At the r²SCAN+rVV10 level, the (311) surface of Sr₈N₄S in F-43m (top layer half a plane of Sr, then Sr and Sr, from the bulk band edges) shows a CBM depth below vacuum of 1.57 eV.
According to r²SCAN+rVV10, the (111) surface of GaSbS₃ in Pnma (top layer S, then Sb, S and S, from the bulk band edges) has a CBM depth below vacuum of 4.82 eV.
According to r²SCAN+rVV10, the (100) surface of beta-TeO₂ in Pbca (top layer half a plane of Te, then half a plane of O, half a plane of O, half a plane of O, half a plane of O, half a plane of Te and Te, from the bulk band edges) has a CBM depth below vacuum of 2.90 eV.
According to HSE06 hybrid DFT, the (100) surface of Ca₃AsBr₃ in Pm-3m (top layer CaBr₂, then Ca₂AsBr, from the bulk band edges) has a CBM depth below vacuum of 1.98 eV.
At the r2SCAN meta-GGA level, the (100) surface of Na3In(PO4)2 in C2/m (ending in half a plane of O over Na, from the bulk band edges) shows a CBM depth below vacuum of 3.04 eV.
According to HSE06 hybrid DFT, the (133) surface of Ca₄ZrN₄ in P-1 (top layer Ca₄ZrN₄, then Ca₄ZrN₄, from the bulk band edges) has a CBM depth below vacuum of 0.88 eV.
According to HSE06 hybrid DFT, the (101) surface of Ba₂SrAs₄ in Fdd2 (top layer As, then As and 2 Ba, from the bulk band edges) has a CBM depth below vacuum of 2.37 eV.
According to HSE06 hybrid DFT, the (010) surface of Sr4FeSbO8 in Cmmm (ending in 2 O over 2 Sr, from the bulk band edges) has a CBM depth below vacuum of 0.76 eV.